Simulation summary

crystal; space group; system; theory; result
thortveitite-type In2Ge2O7; C2/m; (110) surface, 5.3 Å film; PBE; electron affinity 5.84 eV
HfTe2; P-3m1; ultrathin sheet, 1 layer; LDA; E_vac − EF 4.97 eV